Calculated properties

| crystal | symmetry | system | theory | remark | result |
|---|---|---|---|---|---|
| GaPd₂Pr | #62 | hydrogen interstitial defect (Hᵢ) | r²SCAN | 4f moments left out | binding energy (BE) of one additional H atom 0.09 eV; effective volume of one added hydrogen atom 4.0 Å3; change in total magnetic moment of the cell on adding one H atom 0.00 Bohr magnetons |
| beryllium-doped GaSb with a dopant concentration of 10^19.35 cm⁻³, annealed at 450 °C after growth at 625 °C, an anion share of 1 and a hydrogen partial pressure of 10^−2 bar | - | - | VASP (PBEsol) | in holes, at the solubility limit | log10 of the doping limit in cm⁻³ 20.50 |
| H₄RaRb₂ | #122 | - | r²SCAN | - | E_form -0.35 eV per atom |
| ThNBr | P4/nmm | - | TASK | - | computed direct–fundamental bandgap difference (TASK) 0.23 eV |
| layer of InP 1.3 micrometers thick with 1.5 × 10¹⁶ dopants per cubic centimeter | - | - | PBE phonon scattering with HSE06-matched bands in an energy-diffusion equation | - | electron vd at breakdown 0.551 10⁷ cm/s |
| B₆Dy₂Ni₃ | #65 | - | r²SCAN | - | crystal density 8.19 g/cm^3; energy relative to the most stable decomposition products 4 meV/atom; DOS at EF 0.32 per eV per atom |
| SmPaO4 | I41/amd | - | r²SCAN | - | mean atomic volume 13.3 Å3/atom |
| BiIrTe(100) surface | #14 | - | r2SCAN+rVV10 | - | surface energy per unit area 0.87 J/m² |